Crystal  Space group  System  Functional  Strain energy [meV/atom]  Applied uniaxial stress (σ > 0 for tension) [GPa]
Hf2ZrNiSi4  No. 6  uniaxially strained by +2% along [010], zero transverse strain  MACE-MPA-0 (machine-learned potential)  4.580  4.412